r²SCAN molecular dynamics predicts that one impact of a neutral 25 eV H atom on fluorinated monoclinic HfO2(-111), with 18.3 F per nm² (incident along the normal, on a line that passes 1.14 Å from F 1.0 Å above the top and 1.30 Å from Hf 0.5 Å below the top, slab at 0 K, depths below the host's highest atom, negative above it) (remark: one trajectory, not a mean) has a kinetic energy of the projectile (at 0.1 fs) of 25.02 eV, a kinetic energy of the projectile (at 1 fs) of 24.98 eV, a kinetic energy of the projectile (at 2 fs) of 24.73 eV, a kinetic energy of the projectile (at 2.9 fs) of 23.94 eV, a kinetic energy of the projectile (at 3.8 fs) of 23.28 eV and a kinetic energy of the projectile (at 4.8 fs) of 22.69 eV.
r²SCAN molecular dynamics predicts that one impact of a neutral 25 eV Ar atom on p(2×2)-reconstructed Si(100) (initially bare, buckled dimers) after an uptake of 10.2 Cl atoms nm⁻² (incident along the normal, on a line that passes 1.55 Å from Cl 0.7 Å below the top and 1.81 Å from Cl 1.9 Å below the top, slab at 0 K, depths below the host's highest atom, negative above it) (remark: one trajectory, not a mean) has a kinetic energy of the projectile (at 40.9 fs) of 11.11 eV, a kinetic energy of the projectile (at 90.7 fs) of 7.08 eV, a kinetic energy of the projectile (at 196.8 fs) of 1.96 eV, a kinetic energy of the projectile (at 340.8 fs) of 1.89 eV and a kinetic energy of the projectile (at 445.8 fs) of 2.10 eV.
r²SCAN molecular dynamics gives one impact of a neutral 6.8 eV Xe atom on bare Pt(111) (incident at 30° from the normal, on a line that passes 1.73 Å from Pt at the top and 1.21 Å from Pt at the top, slab at 0 K, depths below the host's highest atom, negative above it) (remark: one trajectory, not a mean) a kinetic energy of the projectile (at 119.4 fs) of 1.48 eV, a kinetic energy of the projectile (at 161.4 fs) of 2.35 eV, a kinetic energy of the projectile (at 197.4 fs) of 2.60 eV, a kinetic energy of the projectile (at 233.4 fs) of 2.63 eV, a kinetic energy of the projectile (at 305.4 fs) of 2.54 eV and a kinetic energy of the projectile (at 341.4 fs) of 2.50 eV.
r²SCAN molecular dynamics gives one impact of a neutral 25 eV Ar atom on amorphous SiO2 with 4.1 Si-CH3 per nm² (incident along the normal, aimed at a point 0.1 Å from the highest Si atom, on a line that passes 1.28 Å from H 1.7 Å above the top and 1.40 Å from C 0.8 Å above the top, slab at 0 K, depths below the host's highest atom, negative above it) (remark: the total energy wasn't well conserved; one trajectory, not a mean; a learned potential made the glass) a kinetic energy of the projectile (at 37.2 fs) of 3.91 eV, a kinetic energy of the projectile (at 54.2 fs) of 2.38 eV, a kinetic energy of the projectile (at 70.6 fs) of 3.41 eV, a kinetic energy of the projectile (at 85.6 fs) of 3.44 eV, a kinetic energy of the projectile (at 116 fs) of 3.45 eV and a kinetic energy of the projectile (at 130.8 fs) of 3.46 eV.
r²SCAN molecular dynamics predicts that one impact of a neutral 25 eV He atom on bare W(100) (incident along the normal, on a line that passes 0.70 Å from W at the top and 1.64 Å from W 1.5 Å below the top, slab at 0 K, depths below the host's highest atom, negative above it) (remark: one trajectory, not a mean) has a kinetic energy of the projectile (at 10.8 fs) of 20.36 eV, a kinetic energy of the projectile (at 12.8 fs) of 21.50 eV, a kinetic energy of the projectile (at 19 fs) of 21.54 eV, a kinetic energy of the projectile (at 25 fs) of 22.19 eV, a kinetic energy of the projectile (at 31.1 fs) of 23.48 eV and a kinetic energy of the projectile (at 36.9 fs) of 23.88 eV.
r²SCAN molecular dynamics gives one impact of a neutral 30 eV Ar atom on graphite(0001) (incident along the normal, on a line that passes 0.08 Å from C at the top and 1.36 Å from C at the top, slab at 0 K, depths below the host's highest atom, negative above it) (remark: one trajectory, not a mean) a kinetic energy of the projectile (at 1.1 fs) of 30.03 eV, a kinetic energy of the projectile (at 6.5 fs) of 29.78 eV, a kinetic energy of the projectile (at 12 fs) of 27.65 eV, a kinetic energy of the projectile (at 17.9 fs) of 18.43 eV, a kinetic energy of the projectile (at 22.5 fs) of 9.38 eV and a kinetic energy of the projectile (at 29.4 fs) of 1.98 eV.